Computed values

[r²SCAN] P at the (11-23)[1-100] symmetric tilt grain boundary in hcp Ru, substituting for Ru, 3.63 solute atoms per nm² (remark: the solute changed the boundary's structure): shortest P-Ru distance = 2.24 Å, Bader charge of the P solute = -0.22 e, expansion normal to the boundary, relative to the clean one = -0.14 Å
[rev-vdW-DF2] diruthenium phosphide (Pnma, no. 62) (remark: has imaginary modes): shortest P-Ru distance = 2.273 Å, shortest Ru-Ru distance = 2.729 Å
[r²SCAN] P_Al substitution at the Σ3 (111)[1-10] STGB in CsCl-type RuAl, solute coverage 6.49 atoms/nm²: shortest P-Ru distance = 2.32 Å, Bader charge of the P solute = -0.27 e, expansion normal to the boundary, relative to the clean one = 0.04 Å